Sr(IO3)2·H2O [P21/c] was studied in r2SCAN0, of the electrons alone, at long wavelengths, where its birefringence equals 0.057 and its refraction index equals 1.692.

HgSn2As2 [R-3m] was studied in r2SCAN+rVV10, where its calculated band gap equals 0.00 eV.

Within r2SCAN+rVV10, monoclinic In3Se2S2 [Cm, #8] is found to have a net magnetization of 0.00 μB per atom.

Within r2SCAN, the (120) surface of Y2TeO6 [P212121] is found to have an E_vac − E_VBM of 6.24 eV.

Within r2SCAN+rVV10, Reuss's bound at 300 K, cubic La3MgO [Pm-3m, #221] is found to have a Reuss-averaged bulk modulus BR at 300 K (r2SCAN+vdW) of 57.2 GPa.

Within r2SCAN+rVV10, the orthorhombic V5GaC2 (103) surface [Immm, #71] is found to have a WF of 5.01 eV.

tetragonal Mg2CoH5 was studied in Boltzmann equation in r2SCAN, where its relative coherence contribution to the lattice thermal conductivity at 300 K (BTE, r2SCAN) equals 4.39 %, its ratio of largest to smallest principal lattice thermal conductivity at 300 K from the phonon Boltzmann equation at the r²SCAN level equals 1.20, its r2SCAN phonon thermal conductivity κph in the direction of poorest heat conduction at 300 K equals 7.90 W/mK, its ⟨Γ/ω⟩ (phonon BTE, r2SCAN, 300 K) equals 5.37 % and its isotropic average of the lattice thermal conductivity tensor at 300 K (Boltzmann transport, r2SCAN meta-GGA) equals 8.89 W/mK.

beta-Mn-type Mo3Al2C was studied in r2SCAN, where its cell volume per atom equals 13.4 A^3/atom.